DFT results

the reaction Ti(N(CH3)2)2(Cp)* → Ti(N(CH3)2)2* + (Cp)* on Si-terminated TiSi(210) (axes b < c < a) was studied in rev-vdW-DF2 (remark: the saddle has no imaginary mode on a rigid slab; the surface itself rearranges; DFT didn't follow the whole path), where its Ti-C distance in the transition state (breaking bond) equals 2.91 Å, its net Bader charge on the adsorbate in the transition state equals -0.20 e and its zero-point correction to the forward barrier equals -0.08 eV.